DFT results

compound, symmetry, system, theory, remark, highest phonon wavenumber at q = 0 (without LO–TO splitting) [1/cm]
NaHS, "P21/m, monoclinic", at the lattice parameters of NaHSe, CAM-B3LYP, without LO-TO splitting, 2706